Simulation summary

| crystal | space group | case | functional | remark | result | experiment |
|---|---|---|---|---|---|---|
| CoAu2Cu | C2/m | at 3 GPa | r2SCAN meta-GGA | - | electronic DOS in a window of about ±0.2 eV centered on the Fermi energy 0.479 states/eV per atom; near-EF spin polarization -49.13 %; highest spin magnetic moment among all atomic sites 2.059 μB | - |
| Nb3RuN4 | P3m1 | +1.5% biaxial strain in the (0001) plane | revPBE | - | electronic DOS in a window of about ±0.2 eV centered on the Fermi energy 0.458 states/eV per atom | - |
| Sc3In2Ga3 | P-6m2 | +2% uniaxial strain along [0001] | SCAN | - | electronic DOS in a window of about ±0.2 eV centered on the Fermi energy 0.715 states/eV per atom | - |
| MnPdCoFe | Pmmm | - | revPBE | - | electronic DOS in a window of about ±0.2 eV centered on the Fermi energy 1.544 states/eV per atom; mean Fermi speed 2.588 10⁵ m/s; near-EF spin polarization 1.04 %; highest spin magnetic moment among all atomic sites 2.561 μB | - |
| tin (Sn) | P6_3/mmc | - | r2SCAN meta-GGA | - | electronic DOS in a window of about ±0.2 eV centered on the Fermi energy 0.026 states/eV per atom | - |
| RhBaSrO4 | I4mm | biaxial ε∥ = +2.4%, (001) plane | GGA-PBE | doubtful | electronic DOS in a window of about ±0.2 eV centered on the Fermi energy 0.632 states/eV per atom; near-EF spin polarization -45.57 %; highest spin magnetic moment among all atomic sites 0.564 μB | - |
| AlSc2Sb3 | P-6m2 | - | GGA-PBEsol | - | electronic DOS in a window of about ±0.2 eV centered on the Fermi energy 0.321 states/eV per atom | - |
| FePt3 | Cmmm | biaxial ε∥ = +1.5%, (001) plane | GGA-PBE | - | electronic DOS in a window of about ±0.2 eV centered on the Fermi energy 0.962 states/eV per atom; near-EF spin polarization -32.83 %; highest spin magnetic moment among all atomic sites 3.270 μB | unstrained FePt3 (phase not stated): ordered moment 3.3 μB (for Fe) |